- NO overlayer on TiN(100) with both N and Ti exposed, 1.07 nm² of surface per periodic cell: RPBE//rev-vdW-DF2 (remark: not checked against measurements) E_ads per adsorbate at 16.8 nm⁻² (average, negative = bound) -0.51 eV